DFT results

According to MACE-MPA-0 (machine-learned potential), GaBP2 (P-4m2) has a lowest zone-centre optic mode frequency (negative when imaginary) of 149.7 1/cm.